First-principles data

formula & functional & remark & vertical ionization energy from occupied level 13 (counted from the HOMO, degenerate levels as one) [eV] & vertical ionization energy from occupied level 14 (counted from the HOMO, degenerate levels as one) [eV] & vertical ionization energy from occupied level 15 (counted from the HOMO, degenerate levels as one) [eV] & vertical ionization energy from occupied level 16 (counted from the HOMO, degenerate levels as one) [eV] \\
\hline
gaseous phenol & G0W0@ωB97X-D3(BJ)//ωB97X-D3(BJ) & not checked against measurements & 20.4 & 23.5 & 26.4 & 32.8 \\